LDA + Kubo-Greenwood on PBEsol geometries gives random substitution of aluminum by phosphorus in AlRu (Pm-3m, No. 221) (2.8 defects per 100 lattice sites, i.e. 6% of the Al sublattice, static lattice, directionally averaged) a residual resistivity of 4.9 μΩ cm and a residual resistivity per defect concentration of 1.7 μΩ cm per % of sites.